Relaxed structures from a DFT study of Co at the coherent interface of Cu(111) with two sheets of h-BN

They can include metastable forms and reference structures, such as a clean host or a free molecule. Learned potentials proposed many of the starting structures, and made any amorphous part.

A periodic cell (B24CoCu83N24, net moment 1.8 μB), relaxed in r2SCAN+rVV10 with the first 36 atoms held:
132
Lattice="7.5523 4.3603 0 -7.5523 4.3603 0 -1.2587 0.7267 21.7757" pbc="T T T"
B -1.233 2.163 15.722
B 1.284 2.163 15.722
N -2.492 2.89 15.715
N 0.026 2.89 15.715
N 2.543 2.89 15.715
B -5.009 4.343 15.722
B -2.492 4.343 15.722
B 0.026 4.343 15.722
B 2.543 4.343 15.722
B 5.06 4.344 15.722
N -6.268 5.07 15.715
N -3.751 5.07 15.715
N -1.233 5.07 15.715
N 1.284 5.07 15.715
N 3.802 5.07 15.715
N 6.319 5.07 15.715
B -3.751 6.523 15.722
B -1.233 6.523 15.722
B 1.284 6.523 15.722
B 3.802 6.523 15.722
N -2.491 7.25 15.715
N 0.026 7.25 15.715
N 2.543 7.25 15.715
B 0.026 8.704 15.722
Cu -2.492 2.89 18.837
Cu 0.026 2.89 18.837
Cu 2.543 2.89 18.837
Cu -6.268 5.07 18.837
Cu -3.751 5.07 18.837
Cu -1.233 5.07 18.837
Cu 1.284 5.07 18.837
Cu 3.802 5.07 18.837
Cu 6.319 5.07 18.837
Cu -2.491 7.25 18.837
Cu 0.026 7.25 18.837
Cu 2.543 7.25 18.837
Cu -2.498 2.893 1.145
Cu 0.02 2.893 1.145
Cu 2.537 2.893 1.145
Cu -6.274 5.073 1.144
Cu -3.757 5.074 1.145
Cu -1.239 5.074 1.145
Cu 1.279 5.073 1.144
Cu 3.796 5.073 1.145
Cu 6.313 5.073 1.145
Cu -2.498 7.253 1.144
Cu 0.02 7.254 1.145
Cu 2.537 7.253 1.145
Cu -1.237 2.165 3.2
Cu 1.279 2.166 3.201
Cu -5.014 4.346 3.201
Cu -2.497 4.346 3.201
Cu 0.021 4.346 3.201
Cu 2.538 4.346 3.202
Cu 5.055 4.346 3.201
Cu -3.755 6.526 3.201
Cu -1.238 6.526 3.202
Cu 1.28 6.526 3.201
Cu 3.797 6.526 3.201
Cu 0.021 8.706 3.201
Cu 0.02 1.439 5.259
Cu -3.753 3.618 5.258
Cu -1.237 3.617 5.258
Cu 1.282 3.619 5.257
Cu 3.799 3.618 5.256
Cu -5.014 5.798 5.257
Cu -2.495 5.796 5.26
Cu 0.023 5.798 5.256
Cu 2.542 5.8 5.26
Cu 5.058 5.8 5.258
Cu -1.237 7.977 5.257
Cu 1.28 7.98 5.257
Co -2.501 2.895 7.326
Cu 0.018 2.895 7.309
Cu 2.534 2.895 7.306
Cu -6.278 5.076 7.306
Cu -3.761 5.076 7.31
Cu -1.241 5.076 7.309
Cu 1.276 5.075 7.306
Cu 3.792 5.073 7.309
Cu 6.311 5.073 7.309
Cu -2.501 7.254 7.306
Cu 0.016 7.255 7.306
Cu 2.532 7.256 7.31
Cu -1.239 2.166 9.349
Cu 1.278 2.166 9.342
Cu -5.02 4.349 9.34
Cu 0.017 4.349 9.339
Cu 2.531 4.347 9.341
Cu 5.051 4.347 9.339
Cu -2.502 4.352 9.35
Cu -3.76 6.532 9.341
Cu -1.243 6.531 9.341
Cu 1.272 6.527 9.341
Cu 3.789 6.527 9.35
Cu 0.019 8.707 9.342
B -2.496 2.892 12.445
B 0.021 2.892 12.449
B -3.756 5.072 12.449
B -1.238 5.072 12.448
B 3.797 5.072 12.448
B 6.315 5.072 12.448
B 2.538 7.252 12.449
N -1.238 2.165 12.452
N 1.28 2.165 12.459
B 2.538 2.892 12.452
N -5.014 4.345 12.456
N -2.497 4.345 12.452
N 0.021 4.345 12.455
N 2.538 4.345 12.459
N 5.056 4.345 12.455
B -6.273 5.072 12.451
B 1.28 5.072 12.451
N -3.755 6.526 12.459
N -1.238 6.526 12.459
N 1.28 6.526 12.459
N 3.797 6.526 12.452
B -2.496 7.252 12.451
B 0.021 7.252 12.453
N 0.021 8.706 12.46
Cu -1.234 2.163 20.87
Cu 1.284 2.163 20.87
Cu -5.009 4.343 20.871
Cu -2.492 4.343 20.871
Cu 0.025 4.343 20.87
Cu 2.542 4.344 20.87
Cu 5.06 4.344 20.87
Cu -3.751 6.523 20.87
Cu -1.234 6.524 20.87
Cu 1.284 6.524 20.87
Cu 3.801 6.524 20.871
Cu 0.025 8.704 20.87

A periodic cell (B24CoCu83N24, net moment 1.8 μB), relaxed in r2SCAN+rVV10 with the first 36 atoms held:
132
Lattice="7.5523 4.3603 0 -7.5523 4.3603 0 -1.2587 0.7267 21.7757" pbc="T T T"
B -1.233 2.163 15.722
B 1.284 2.163 15.722
N -2.492 2.89 15.715
N 0.026 2.89 15.715
N 2.543 2.89 15.715
B -5.009 4.343 15.722
B -2.492 4.343 15.722
B 0.026 4.343 15.722
B 2.543 4.343 15.722
B 5.06 4.344 15.722
N -6.268 5.07 15.715
N -3.751 5.07 15.715
N -1.233 5.07 15.715
N 1.284 5.07 15.715
N 3.802 5.07 15.715
N 6.319 5.07 15.715
B -3.751 6.523 15.722
B -1.233 6.523 15.722
B 1.284 6.523 15.722
B 3.802 6.523 15.722
N -2.491 7.25 15.715
N 0.026 7.25 15.715
N 2.543 7.25 15.715
B 0.026 8.704 15.722
Cu -2.492 2.89 18.837
Cu 0.026 2.89 18.837
Cu 2.543 2.89 18.837
Cu -6.268 5.07 18.837
Cu -3.751 5.07 18.837
Cu -1.233 5.07 18.837
Cu 1.284 5.07 18.837
Cu 3.802 5.07 18.837
Cu 6.319 5.07 18.837
Cu -2.491 7.25 18.837
Cu 0.026 7.25 18.837
Cu 2.543 7.25 18.837
Cu -2.499 2.894 1.146
Cu 0.019 2.894 1.146
Cu 2.536 2.894 1.146
Cu -6.275 5.074 1.145
Cu -3.757 5.074 1.146
Cu -1.24 5.074 1.146
Cu 1.277 5.074 1.147
Cu 3.795 5.074 1.147
Cu 6.313 5.074 1.146
Cu -2.499 7.254 1.147
Cu 0.019 7.254 1.146
Cu 2.536 7.254 1.146
Cu -1.241 2.168 3.201
Cu 1.279 2.167 3.203
Cu -5.015 4.347 3.201
Cu -2.498 4.347 3.204
Cu 0.019 4.346 3.204
Cu 2.537 4.347 3.203
Cu 5.055 4.347 3.204
Cu -3.756 6.527 3.203
Cu -1.238 6.527 3.202
Cu 1.279 6.527 3.203
Cu 3.795 6.527 3.204
Cu 0.02 8.707 3.203
Cu 0.017 1.442 5.255
Cu -3.755 3.62 5.261
Cu -1.24 3.62 5.262
Cu 1.279 3.618 5.261
Cu 3.798 3.619 5.26
Cu -5.014 5.799 5.258
Cu -2.494 5.802 5.26
Cu 0.022 5.799 5.261
Cu 2.538 5.798 5.262
Cu 5.054 5.801 5.262
Cu -1.235 7.981 5.261
Cu 1.28 7.98 5.259
Cu -2.505 2.897 7.318
Cu 0.013 2.897 7.311
Cu 2.536 2.893 7.309
Cu -6.285 5.081 7.301
Cu -3.758 5.08 7.309
Cu -1.242 5.077 7.311
Cu 1.276 5.072 7.312
Cu 3.792 5.074 7.312
Cu 6.309 5.077 7.31
Cu -2.496 7.258 7.311
Cu 0.02 7.255 7.312
Cu 2.532 7.256 7.312
Cu -1.243 2.169 9.349
Cu 1.279 2.173 9.345
Cu 0.011 4.344 9.343
Cu 2.534 4.348 9.345
Co -5.021 4.353 9.323
Cu 5.056 4.355 9.343
Cu -3.752 6.546 9.35
Cu -1.241 6.53 9.346
Cu 0.021 8.706 9.345
Cu -2.506 4.356 9.352
Cu 1.268 6.513 9.352
Cu 3.786 6.525 9.353
B -2.492 2.887 12.442
B 0.025 2.887 12.449
B 2.543 2.887 12.446
N -5.009 4.34 12.41
N -2.492 4.341 12.448
B -6.27 5.068 12.428
B -3.75 5.068 12.426
B -1.233 5.067 12.447
B 1.284 5.067 12.448
B 3.801 5.067 12.447
B 6.319 5.067 12.448
N 1.284 6.52 12.45
N 3.802 6.52 12.448
B -2.492 7.248 12.449
B 0.025 7.248 12.444
B 2.543 7.246 12.426
N -1.233 2.16 12.453
N 1.284 2.161 12.453
N 0.025 4.341 12.459
N 2.543 4.341 12.455
N 5.06 4.341 12.459
N -3.751 6.521 12.451
N -1.234 6.521 12.454
N 0.025 8.701 12.452
Cu -1.234 2.164 20.871
Cu 1.284 2.164 20.871
Cu -5.01 4.344 20.871
Cu -2.492 4.344 20.871
Cu 0.025 4.344 20.871
Cu 2.543 4.344 20.871
Cu 5.06 4.344 20.871
Cu -3.751 6.524 20.871
Cu -1.234 6.524 20.871
Cu 1.284 6.524 20.871
Cu 3.801 6.524 20.871
Cu 0.025 8.704 20.871

A periodic cell (B24CoCu84N24, net moment 1.8 μB), relaxed in r2SCAN+rVV10 with the first 36 atoms held:
133
Lattice="7.5523 4.3603 0 -7.5523 4.3603 0 -1.2587 0.7267 21.7757" pbc="T T T"
B -1.233 2.163 15.722
B 1.284 2.163 15.722
N -2.492 2.89 15.715
N 0.026 2.89 15.715
N 2.543 2.89 15.715
B -5.009 4.343 15.722
B -2.492 4.343 15.722
B 0.026 4.343 15.722
B 2.543 4.343 15.722
B 5.06 4.344 15.722
N -6.268 5.07 15.715
N -3.751 5.07 15.715
N -1.233 5.07 15.715
N 1.284 5.07 15.715
N 3.802 5.07 15.715
N 6.319 5.07 15.715
B -3.751 6.523 15.722
B -1.233 6.523 15.722
B 1.284 6.523 15.722
B 3.802 6.523 15.722
N -2.491 7.25 15.715
N 0.026 7.25 15.715
N 2.543 7.25 15.715
B 0.026 8.704 15.722
Cu -2.492 2.89 18.837
Cu 0.026 2.89 18.837
Cu 2.543 2.89 18.837
Cu -6.268 5.07 18.837
Cu -3.751 5.07 18.837
Cu -1.233 5.07 18.837
Cu 1.284 5.07 18.837
Cu 3.802 5.07 18.837
Cu 6.319 5.07 18.837
Cu -2.491 7.25 18.837
Cu 0.026 7.25 18.837
Cu 2.543 7.25 18.837
Cu -1.236 0.715 1.118
Cu -2.497 2.892 1.118
Cu 0.02 2.895 1.118
Cu 2.537 2.893 1.112
Cu -6.272 5.073 1.118
Cu -3.757 5.07 1.118
Cu -1.241 5.073 1.118
Cu 1.276 5.075 1.118
Cu 3.796 5.073 1.112
Cu -2.498 7.254 1.112
Cu 0.019 7.255 1.118
Cu 2.536 7.252 1.118
Cu -1.232 2.17 3.164
Cu 1.283 2.167 3.156
Cu -7.525 4.349 3.164
Cu -5.015 4.339 3.164
Cu -2.496 4.339 3.164
Cu 0.015 4.349 3.164
Cu 2.535 4.348 3.15
Cu 5.059 4.348 3.15
Cu -3.755 6.522 3.15
Cu -1.241 6.528 3.155
Cu 1.274 6.53 3.164
Cu 3.797 6.523 3.156
Cu -2.486 1.441 5.192
Cu 0.037 1.447 5.209
Cu -3.754 3.6 5.209
Cu -1.237 3.619 5.228
Cu 1.273 3.625 5.192
Cu 3.798 3.619 5.173
Cu -5.011 5.789 5.192
Cu -2.497 5.789 5.192
Cu 0.006 5.808 5.209
Cu 2.53 5.802 5.192
Cu -1.229 7.985 5.192
Cu 1.281 7.979 5.228
Cu -1.217 0.729 7.223
Cu 2.529 2.892 7.191
Cu -3.76 5.046 7.223
Cu 1.25 5.09 7.222
Cu 3.793 5.08 7.192
Cu -2.496 7.252 7.191
Cu -2.499 2.878 7.269
Cu 0.03 2.904 7.269
Cu -6.262 5.082 7.269
Cu -1.257 5.082 7.268
Cu 2.532 7.239 7.269
Cu 0.003 7.265 7.269
Cu 2.49 4.373 9.174
Cu 5.093 4.373 9.174
Cu -3.76 6.479 9.173
Cu -1.221 2.175 9.296
Cu 1.304 2.186 9.313
Cu -5.014 4.326 9.296
Cu -2.507 4.326 9.295
Cu -7.519 4.364 9.295
Cu -0.001 4.364 9.294
Cu -1.273 6.546 9.311
Cu 1.252 6.536 9.294
Cu 3.792 6.494 9.312
Co 3.79 3.621 10.979
N -1.243 2.164 12.546
B -5.016 2.896 12.549
B -2.498 2.896 12.549
B 0.015 2.89 12.548
N -5.017 4.348 12.546
N -2.498 4.348 12.546
N 0.021 4.343 12.545
B -6.279 5.069 12.549
B -1.236 5.07 12.548
N 1.281 6.524 12.546
B 0.023 7.25 12.548
N 0.017 8.703 12.546
B -1.231 0.717 12.568
N -3.757 2.179 12.605
N 1.266 2.158 12.605
B -3.757 5.062 12.568
B 1.269 5.077 12.567
N -1.228 6.518 12.604
B 2.514 2.878 12.664
N 2.537 4.345 12.669
N 5.053 4.345 12.668
B 3.795 5.098 12.665
N -3.757 6.526 12.668
B -2.476 7.239 12.664
Cu -1.232 2.164 20.857
Cu 1.284 2.162 20.856
Cu -5.01 4.342 20.857
Cu -2.492 4.344 20.857
Cu 0.025 4.344 20.856
Cu 2.542 4.344 20.854
Cu 5.06 4.344 20.856
Cu -3.751 6.523 20.856
Cu -1.235 6.524 20.857
Cu 1.283 6.524 20.856
Cu 3.802 6.524 20.856
Cu 0.025 8.704 20.857

A periodic cell (B24CoCu84N24, net moment 1.8 μB), relaxed in r2SCAN+rVV10 with the first 36 atoms held:
133
Lattice="7.5523 4.3603 0 -7.5523 4.3603 0 -1.2587 0.7267 21.7757" pbc="T T T"
B -1.233 2.163 15.722
B 1.284 2.163 15.722
N -2.492 2.89 15.715
N 0.026 2.89 15.715
N 2.543 2.89 15.715
B -5.009 4.343 15.722
B -2.492 4.343 15.722
B 0.026 4.343 15.722
B 2.543 4.343 15.722
B 5.06 4.344 15.722
N -6.268 5.07 15.715
N -3.751 5.07 15.715
N -1.233 5.07 15.715
N 1.284 5.07 15.715
N 3.802 5.07 15.715
N 6.319 5.07 15.715
B -3.751 6.523 15.722
B -1.233 6.523 15.722
B 1.284 6.523 15.722
B 3.802 6.523 15.722
N -2.491 7.25 15.715
N 0.026 7.25 15.715
N 2.543 7.25 15.715
B 0.026 8.704 15.722
Cu -2.492 2.89 18.837
Cu 0.026 2.89 18.837
Cu 2.543 2.89 18.837
Cu -6.268 5.07 18.837
Cu -3.751 5.07 18.837
Cu -1.233 5.07 18.837
Cu 1.284 5.07 18.837
Cu 3.802 5.07 18.837
Cu 6.319 5.07 18.837
Cu -2.491 7.25 18.837
Cu 0.026 7.25 18.837
Cu 2.543 7.25 18.837
Cu -5.012 2.895 1.112
Cu -2.496 2.892 1.112
Cu 0.019 2.888 1.114
Cu 2.534 2.892 1.112
Cu -6.272 5.071 1.112
Cu -3.756 5.075 1.111
Cu -1.24 5.073 1.107
Cu 1.278 5.073 1.106
Cu 3.794 5.075 1.11
Cu 6.311 5.071 1.112
Cu -2.502 7.255 1.111
Cu 0.02 7.254 1.105
Cu -2.494 4.346 3.147
Cu 0.02 4.341 3.14
Cu 2.533 4.347 3.146
Cu -1.242 6.529 3.139
Cu 1.282 6.529 3.139
Cu 0.02 8.704 3.147
Cu -3.749 2.168 3.156
Cu -1.239 2.157 3.158
Cu 1.279 2.157 3.157
Cu -5.006 4.35 3.155
Cu 5.047 4.35 3.154
Cu -3.764 6.529 3.155
Cu 0.021 1.422 5.207
Cu -6.262 3.623 5.176
Cu -3.738 3.629 5.198
Cu -1.232 3.606 5.183
Cu 1.274 3.606 5.182
Cu 3.778 3.63 5.195
Cu -5.015 5.798 5.222
Cu -2.505 5.806 5.175
Cu 0.02 5.797 5.156
Cu 2.544 5.806 5.177
Cu 5.057 5.798 5.223
Cu -1.249 7.984 5.174
Cu -4.99 2.914 7.202
Co 0.015 2.872 7.244
Cu -1.247 5.07 7.174
Cu 1.276 5.07 7.174
Cu -2.535 7.275 7.196
Cu 0.015 7.26 7.165
Cu -2.487 2.901 7.258
Cu 2.515 2.901 7.256
Cu -6.276 5.056 7.264
Cu -3.746 5.089 7.255
Cu 3.775 5.089 7.254
Cu 6.306 5.056 7.263
Cu -1.312 6.562 9.123
Cu 1.335 6.559 9.13
Cu 0.014 4.333 9.187
Cu -3.743 2.184 9.286
Cu -1.239 2.153 9.297
Cu 1.267 2.151 9.296
Cu -4.997 4.359 9.288
Cu -2.483 4.364 9.288
Cu 2.512 4.363 9.286
Cu 5.024 4.36 9.284
Cu -3.783 6.545 9.284
Cu 0.014 8.67 9.297
Cu 0 5.955 10.898
B -1.235 0.715 12.58
N -1.234 2.167 12.569
N 1.285 2.167 12.568
B -5.001 2.897 12.604
B -2.494 2.89 12.568
B 0.025 2.883 12.602
B 2.544 2.89 12.566
N -5.011 4.345 12.575
N -2.498 4.342 12.621
N 2.548 4.342 12.617
N 5.061 4.345 12.573
N -7.527 4.356 12.647
B -6.267 5.075 12.58
B -3.753 5.072 12.569
B 3.803 5.072 12.567
N -3.749 6.525 12.568
N 3.8 6.524 12.568
B -2.501 7.257 12.603
N 0.026 4.341 12.71
B -1.248 5.058 12.702
B 1.299 5.06 12.699
N -1.234 6.525 12.711
N 1.285 6.526 12.712
B 0.026 7.276 12.725
Cu -1.234 2.162 20.854
Cu 1.283 2.163 20.853
Cu -5.008 4.344 20.854
Cu -2.491 4.343 20.854
Cu 0.024 4.343 20.854
Cu 2.541 4.344 20.854
Cu 5.058 4.343 20.853
Cu -3.751 6.524 20.852
Cu -1.234 6.523 20.851
Cu 1.283 6.525 20.852
Cu 3.801 6.524 20.853
Cu 0.026 8.704 20.853

A periodic cell (B24CoCu84N24, net moment 1.9 μB), relaxed in r2SCAN+rVV10 with the first 36 atoms held:
133
Lattice="7.5523 4.3603 0 -7.5523 4.3603 0 -1.2587 0.7267 21.7757" pbc="T T T"
B -1.233 2.163 15.722
B 1.284 2.163 15.722
N -2.492 2.89 15.715
N 0.026 2.89 15.715
N 2.543 2.89 15.715
B -5.009 4.343 15.722
B -2.492 4.343 15.722
B 0.026 4.343 15.722
B 2.543 4.343 15.722
B 5.06 4.344 15.722
N -6.268 5.07 15.715
N -3.751 5.07 15.715
N -1.233 5.07 15.715
N 1.284 5.07 15.715
N 3.802 5.07 15.715
N 6.319 5.07 15.715
B -3.751 6.523 15.722
B -1.233 6.523 15.722
B 1.284 6.523 15.722
B 3.802 6.523 15.722
N -2.491 7.25 15.715
N 0.026 7.25 15.715
N 2.543 7.25 15.715
B 0.026 8.704 15.722
Cu -2.492 2.89 18.837
Cu 0.026 2.89 18.837
Cu 2.543 2.89 18.837
Cu -6.268 5.07 18.837
Cu -3.751 5.07 18.837
Cu -1.233 5.07 18.837
Cu 1.284 5.07 18.837
Cu 3.802 5.07 18.837
Cu 6.319 5.07 18.837
Cu -2.491 7.25 18.837
Cu 0.026 7.25 18.837
Cu 2.543 7.25 18.837
Cu -2.496 2.895 1.111
Cu 0.02 2.89 1.111
Cu 2.541 2.89 1.11
Cu -6.271 5.072 1.105
Cu -3.751 5.074 1.112
Cu -1.234 5.072 1.11
Cu 1.28 5.068 1.112
Cu 3.796 5.072 1.111
Cu 6.312 5.074 1.112
Cu -2.494 7.255 1.111
Cu 0.022 7.252 1.105
Cu 2.54 7.252 1.106
Cu 1.283 2.16 3.145
Cu -5.006 4.346 3.139
Cu -1.231 6.526 3.145
Cu 1.283 6.52 3.139
Cu 3.798 6.526 3.147
Cu 0.02 8.707 3.138
Cu -1.242 2.168 3.156
Cu -2.485 4.349 3.154
Cu 0.024 4.335 3.154
Cu 2.542 4.335 3.154
Cu 5.052 4.349 3.156
Cu -3.744 6.53 3.154
Cu 0.016 1.44 5.175
Cu -3.741 3.624 5.176
Cu -1.234 3.616 5.22
Cu 1.284 3.594 5.197
Cu 3.802 3.618 5.22
Cu -4.996 5.801 5.175
Cu -2.473 5.809 5.197
Cu 0.029 5.784 5.175
Cu 2.541 5.785 5.176
Cu 5.046 5.806 5.204
Cu -1.241 7.984 5.176
Cu 1.283 7.978 5.154
Cu 1.281 5.031 7.2
Cu -6.271 5.081 7.17
Cu -3.719 5.093 7.2
Cu 6.297 5.083 7.213
Cu 0.015 7.248 7.17
Cu 2.54 7.252 7.165
Cu -2.514 2.903 7.26
Cu 0.014 2.872 7.258
Cu 2.542 2.873 7.255
Cu -1.218 5.08 7.255
Cu 3.78 5.083 7.26
Cu -2.481 7.27 7.258
Cu -4.95 4.386 9.127
Cu 1.278 6.451 9.127
Co 0.003 8.717 9.165
Cu 1.278 2.138 9.296
Cu -1.265 2.171 9.291
Cu 0.022 4.319 9.287
Cu 2.535 4.32 9.284
Cu -2.475 4.362 9.284
Cu 5.038 4.367 9.291
Cu -3.731 6.539 9.287
Cu -1.215 6.542 9.296
Cu 3.765 6.545 9.297
Cu 1.391 7.916 10.896
N -1.244 2.171 12.578
N 1.272 2.177 12.624
B -2.5 2.897 12.585
B 0.012 2.899 12.573
B 2.531 2.899 12.571
N -2.505 4.35 12.576
N 5.049 4.349 12.578
N 0.013 4.352 12.57
N 2.531 4.352 12.576
B -3.754 5.082 12.604
B -1.247 5.076 12.571
B 1.272 5.067 12.604
B 3.792 5.074 12.585
B 6.299 5.082 12.61
N -3.764 6.53 12.57
N -1.251 6.528 12.624
B -2.507 7.257 12.573
N -5.021 4.351 12.711
B -6.284 5.097 12.702
N 1.272 6.53 12.711
N 3.798 6.526 12.651
B 2.552 7.245 12.727
B -0.005 7.251 12.702
N 0.009 8.713 12.713
Cu -1.233 2.162 20.852
Cu 1.286 2.162 20.852
Cu -5.008 4.344 20.852
Cu -2.491 4.343 20.853
Cu 0.026 4.342 20.854
Cu 2.544 4.343 20.853
Cu 5.061 4.344 20.852
Cu -3.749 6.524 20.854
Cu -1.232 6.522 20.852
Cu 1.285 6.522 20.853
Cu 3.801 6.524 20.854
Cu 0.026 8.703 20.851

A periodic cell (B24CoCu84N24, net moment 1.9 μB), relaxed in r2SCAN+rVV10 with the first 36 atoms held:
133
Lattice="7.5523 4.3603 0 -7.5523 4.3603 0 -1.2587 0.7267 21.7757" pbc="T T T"
B -1.233 2.163 15.722
B 1.284 2.163 15.722
N -2.492 2.89 15.715
N 0.026 2.89 15.715
N 2.543 2.89 15.715
B -5.009 4.343 15.722
B -2.492 4.343 15.722
B 0.026 4.343 15.722
B 2.543 4.343 15.722
B 5.06 4.344 15.722
N -6.268 5.07 15.715
N -3.751 5.07 15.715
N -1.233 5.07 15.715
N 1.284 5.07 15.715
N 3.802 5.07 15.715
N 6.319 5.07 15.715
B -3.751 6.523 15.722
B -1.233 6.523 15.722
B 1.284 6.523 15.722
B 3.802 6.523 15.722
N -2.491 7.25 15.715
N 0.026 7.25 15.715
N 2.543 7.25 15.715
B 0.026 8.704 15.722
Cu -2.492 2.89 18.837
Cu 0.026 2.89 18.837
Cu 2.543 2.89 18.837
Cu -6.268 5.07 18.837
Cu -3.751 5.07 18.837
Cu -1.233 5.07 18.837
Cu 1.284 5.07 18.837
Cu 3.802 5.07 18.837
Cu 6.319 5.07 18.837
Cu -2.491 7.25 18.837
Cu 0.026 7.25 18.837
Cu 2.543 7.25 18.837
Cu -2.498 2.895 1.111
Cu 0.02 2.894 1.109
Cu 2.538 2.895 1.111
Cu -6.275 5.073 1.111
Cu -3.759 5.075 1.113
Cu -1.24 5.074 1.111
Cu 1.28 5.074 1.111
Cu 3.799 5.075 1.114
Cu 6.314 5.072 1.111
Cu -2.498 7.254 1.112
Cu 0.02 7.251 1.114
Cu 2.537 7.254 1.112
Cu -1.239 2.166 3.145
Cu 1.28 2.166 3.145
Cu 0.021 4.348 3.145
Cu -2.503 4.35 3.149
Cu -3.754 2.17 3.155
Cu -5.018 4.346 3.154
Cu 5.06 4.346 3.155
Cu 2.544 4.35 3.15
Cu -3.757 6.531 3.154
Cu -1.241 6.523 3.155
Cu 1.282 6.524 3.155
Cu 0.021 8.7 3.15
Cu -2.494 1.44 5.192
Cu 0.021 1.431 5.172
Cu -3.764 3.629 5.199
Cu -1.245 3.624 5.172
Cu 1.288 3.624 5.172
Cu 3.807 3.628 5.2
Cu -5.015 5.801 5.191
Cu -2.509 5.803 5.199
Cu 0.022 5.797 5.192
Cu 2.552 5.803 5.2
Cu -1.233 7.967 5.2
Cu 1.277 7.967 5.2
Cu -2.517 2.909 7.21
Cu 0.016 2.896 7.168
Cu 2.549 2.909 7.21
Cu -6.281 5.056 7.21
Cu -1.261 5.083 7.21
Cu 1.293 5.083 7.211
Cu 6.313 5.057 7.212
Cu -2.501 7.257 7.249
Cu 2.534 7.256 7.249
Cu -3.771 5.083 7.259
Cu 3.803 5.082 7.261
Cu 0.016 7.244 7.261
Cu -1.297 2.14 9.158
Cu 1.33 2.138 9.155
Cu 0.015 4.412 9.157
Cu -5.007 4.339 9.286
Cu -2.485 4.34 9.291
Cu 2.514 4.339 9.293
Cu 5.039 4.339 9.288
Cu -7.537 4.371 9.294
Cu -3.745 6.525 9.286
Cu -1.246 6.546 9.287
Cu 1.278 6.545 9.288
Cu 3.776 6.525 9.287
Co 0.021 2.895 10.919
B -2.494 7.251 12.538
B 2.541 7.251 12.538
N -3.752 2.165 12.562
B -2.504 2.896 12.627
B 2.551 2.895 12.626
N -5.013 4.345 12.561
N -2.498 4.346 12.617
N 2.545 4.346 12.617
N 5.06 4.344 12.562
B -6.269 5.06 12.626
B -3.756 5.073 12.562
B -1.245 5.077 12.627
B 1.291 5.077 12.627
B 3.802 5.072 12.563
B 6.316 5.06 12.627
N -3.754 6.526 12.561
N -1.236 6.523 12.562
N 1.283 6.523 12.561
B 0.023 7.248 12.563
N 0.023 8.7 12.617
N -1.238 2.163 12.732
N 1.285 2.163 12.732
N 0.023 4.347 12.732
B 0.023 2.89 12.893
Cu -1.234 2.163 20.853
Cu 1.283 2.164 20.854
Cu -5.01 4.345 20.854
Cu -2.493 4.344 20.853
Cu 0.025 4.344 20.853
Cu 2.543 4.344 20.854
Cu 5.06 4.343 20.854
Cu -3.752 6.524 20.854
Cu -1.233 6.523 20.854
Cu 1.285 6.524 20.854
Cu 3.802 6.524 20.854
Cu 0.025 8.704 20.854
